Compound	Method	Activation barrier from the adsorbed reactant [eV]	Energy of the transition state relative to the gas-phase reactant [eV]
dissociation of SiHF₃* into SiHF₂* and F* on the Si-terminated HfSi(210) surface (lattice parameters b < c < a)	RPBE//rev-vdW-DF2	0.30	-0.02